DFT results

Calculations on a pair made of a carbon-for-oxygen substitution and interstitial copper in alpha-Al2O3 in R-3c (charge +1, spin 1, about C1 symmetry, nucleus: Al with 5 O at 1.83 to 2.03 Å and 1 C at 2.11 Å, 2.11 Å from the atom with the most spin) with hybrid DFT (HSE06) (remark: the isotropic part lacks core polarization) yield an isotropic ²⁷Al hyperfine coupling a of 42.7 MHz and an axial ²⁷Al hyperfine coupling b (A∥ = a + 2b) of 5.62 MHz. With r²SCAN on HSE06 geometries, we obtain for a tantalum-for-aluminum substitution in AlN (aluminum nitride) (charge +1, spin 1/2, about Cs symmetry, nucleus: Al with 4 N at 1.86 to 1.93 Å, 2.99 Å from the atom with the most spin, mean of 2 alike) (remark: the isotropic part lacks core polarization) an isotropic ²⁷Al hyperfine coupling a of 7.88 MHz and an axial ²⁷Al hyperfine coupling b (A∥ = a + 2b) of 0.41 MHz.